Calculated properties

Within GGA-PBEsol, CrFeIr2 [Pmmm] (+2% biaxial strain in the (001) plane) (remark: doubtful) is found to have a maximum first-shell bond length around chromium of 2.703 Å and a lattice strain perpendicular to the (001) planes of -0.830 %.